{"compound": "Hf3N2", "space_group": "R3m, rhombohedral", "system": "-0.8% biaxial strain parallel to (10-10)", "method": "CHGNet 0.3.0 (machine-learned potential)", "volume [Å³/atom]": 14.0}
{"compound": "InScNAs", "space_group": "P3m1, trigonal", "method": "LDA", "energy of formation [eV/atom]": -0.82}
{"compound": "Ca2ZrSnO6", "space_group": "P4/mmm, tetragonal", "system": "at 7.5 GPa", "method": "PBE", "lattice constant a [Å]": 4.043, "lattice constant c [Å]": 8.024, "density [g/cm³]": 4.888, "mean distance to the nearest neighbour [Å]": 2.170, "shortest distance from Sn to its first shell of neighbours [Å]": 1.983, "longest distance from Sn to its first shell of neighbours [Å]": 2.021}
{"compound": "LaNdO3", "space_group": "P3m1", "method": "SevenNet-0+D3(BJ) (machine-learned potential)", "energy of formation [eV/atom]": -3.51}
{"compound": "α-quartz SiO2", "space_group": "P3121", "system": "+2% biaxial strain in the (0001) plane", "method": "rev-vdW-DF2", "energy relative to the unstrained cell [meV/atom]": 3.123, "mean in-plane stress, positive in tension [GPa]": 2.128}
{"compound": "NbRu3O8", "space_group": "R-3, rhombohedral", "system": "-2.4% uniaxial deformation along [1-100]", "method": "PBE", "volume [Å³/atom]": 9.9}
{"compound": "ordered Si0.5Ge0.5", "space_group": "Imm2, orthorhombic", "system": "-0.75% biaxial strain parallel to (100)", "method": "PBEsol", "volume [Å³/atom]": 21.2}
{"compound": "TiHf2NbO8", "space_group": "Cmm2, orthorhombic", "system": "[001], [100] shear strain component = +3%", "method": "LDA", "largest spin moment on one atom [μB]": 0.374, "energy relative to the unstrained cell [meV/atom]": 3.241, "shear stress [GPa]": 3.016}
{"compound": "VRuSi", "space_group": "F-43m, cubic", "method": "SevenNet-l3i5 (machine-learned potential)", "longitudinal speed of sound in a polycrystal [km/s]": 6.409, "transverse speed of sound in a polycrystal [km/s]": 2.651, "elastic Debye temperature [K]": 359.6}
{"compound": "TaNbB2", "space_group": "R-3m", "method": "PBE", "volume [Å³/atom]": 12.2}
{"compound": "CaSc2Si2", "space_group": "P4mm, tetragonal", "method": "r2SCAN", "remark": "doubtful: the gap is so narrow that the bands may be inverted", "hole mass (harmonic mean over directions) [m_e]": 0.500}
{"compound": "CsGeBrI2", "space_group": "P4/mmm", "method": "PET-MAD-S 1.6 (machine-learned potential)", "elastic constant C44 [GPa]": 9.93, "Poisson's ratio (Hill average)": 0.260, "longitudinal speed of sound in a polycrystal [km/s]": 2.824, "transverse speed of sound in a polycrystal [km/s]": 1.609, "elastic Debye temperature [K]": 156.8}